Computed values

Compound, Symmetry, Method, CBM effective mass [m_e]
strontium metaborate (SrB2O4), P21/c, r²SCAN, 0.87